Calculated properties

crystal & space group & method & crystal density [g/cc] & mean nearest-neighbour (NN) spacing [Å] & cell parameter a [Å] & c-axis lattice parameter [Å] & average distance from the In site to its 5 nearest neighbors [Å] \\
\hline
In$_{2}$Ir$_{2}$La & I4/mmm, #139 & r2SCAN & 11.26 & 2.796 & 4.549 & 10.73 & 2.649 \\